Crystal & System & Functional & Remark & Result & experimental value \\
\hline
NiB(010)/K$_{2}$Pt(110) Schottky contact & - & r2SCAN+rVV10 with HSE06 band edges & this method failed a lab check: a barrier's change between two metals on one substrate & electron barrier height 0.50 eV; hole barrier height 1.32 eV & - \\
Na/AlGaN$_{2}$(10$\bar{1}$0) & - & r2SCAN with HSE06 band edges & this method failed its lab check & electron barrier height 1.63 eV; hole barrier height 2.55 eV & - \\
a-Si$_{0.8}$Ga$_{0.2}$O$_{1.9}$/GaP gate stack & - & r2SCAN with hybrid band edges & a learned potential made the glass; this method failed its lab check & electron barrier height 2.387 eV; hole barrier height 3.596 eV & - \\
Pm-3m VTc(100) on P42/mnm TiO2(100) & - & r2SCAN+rVV10 with HSE06 band edges & this method failed a lab check: a barrier's change between two metals on one substrate & electron barrier height 0.48 eV; hole barrier height 2.89 eV & - \\
LiPd(10$\bar{1}$0)/LaYO$_{3}$(100) Schottky contact & - & r2SCAN+rVV10 with HSE06 band edges & this method failed a lab check: a barrier's change between two metals on one substrate & electron barrier height 2.95 eV; hole barrier height 3.41 eV & - \\
Ir/β-Ga$_{2}$O$_{3}$(010) & - & r2SCAN with HSE06 band edges & this method failed its lab check & electron barrier height 1.16 eV; hole barrier height 3.02 eV & Ir on Ga2O3 (β): Schottky barrier for electrons = 1.29 eV (n-type, e-beam evaporated contact, ideality factor 1.45, I-V) \\
P6/mmm TaB2(10-11) on Ia-3 In2O3(110) & - & r2SCAN+rVV10 with HSE06 band edges & this method failed a lab check: a barrier's change between two metals on one substrate & electron barrier height -0.51 eV; hole barrier height 3.11 eV & - \\
Mo in place of Co at the interface of CoSi2(001) on Si(001), with half a plane of Co & 1.69×10¹⁴ per cm² & r²SCAN & another sort of site lies lower; a lone dopant may differ; an idealized interface; this method failed its lab check & Schottky barrier height for electrons, φ$_{Bn}$ 0.44 eV; p-type SBH 0.34 eV & - \\
Cu$_{6}$Sn$_{5}$(001)/HgCdTe$_{2}$(100) [zincblende (110)] Schottky contact & - & r2SCAN+rVV10 with HSE06 band edges & this method failed a lab check: a barrier's change between two metals on one substrate & electron barrier height -0.12 eV; hole barrier height 0.55 eV & - \\
MoP(10$\bar{1}$0)/In$_{2}$O$_{3}$(100) Schottky contact & - & r2SCAN+rVV10 with HSE06 band edges & this method failed a lab check: a barrier's change between two metals on one substrate & electron barrier height -0.07 eV; hole barrier height 2.67 eV & - \\
Fd-3m ZrW2(100) on Pnma PrScO3(100) & - & r2SCAN+rVV10 with HSE06 band edges & this method failed a lab check: a barrier's change between two metals on one substrate; 4f levels left out & electron barrier height 1.83 eV; hole barrier height 4.24 eV & - \\
TaPd$_{3}$/GaP(110) & - & r2SCAN with HSE06 band edges & this method failed its lab check & electron barrier height 1.19 eV; hole barrier height 1.05 eV & - \\